Computed values

1. O$_6$Ta$_2$V (#136), start: r²SCAN+U: G0W0@r2SCAN+U E$_g$ (G₀W₀ on r²SCAN+U) 1.03 eV, minimum spin-conserving direct band gap (G0W0 on r2SCAN+U) 1.03 eV, splitting between majority- and minority-spin CBMs (r²SCAN+U+G0W0) 0.00 eV, exchange splitting of the valence band maximum from G₀W₀ on top of r²SCAN+U 0.00 eV
2. Cu$_2$In$_2$MnO$_6$Zn (#6), start: r²SCAN+U: G0W0@r2SCAN+U E$_g$ (G₀W₀ on r²SCAN+U) 1.47 eV, minimum spin-conserving direct band gap (G0W0 on r2SCAN+U) 1.63 eV, splitting between majority- and minority-spin CBMs (r²SCAN+U+G0W0) 0.00 eV, exchange splitting of the valence band maximum from G₀W₀ on top of r²SCAN+U 0.00 eV
3. O$_6$ScV$_2$ (#8), start: r²SCAN+U: G0W0@r2SCAN+U E$_g$ (G₀W₀ on r²SCAN+U) 1.39 eV, minimum spin-conserving direct band gap (G0W0 on r2SCAN+U) 1.46 eV, splitting between majority- and minority-spin CBMs (r²SCAN+U+G0W0) 0.06 eV, exchange splitting of the valence band maximum from G₀W₀ on top of r²SCAN+U 2.92 eV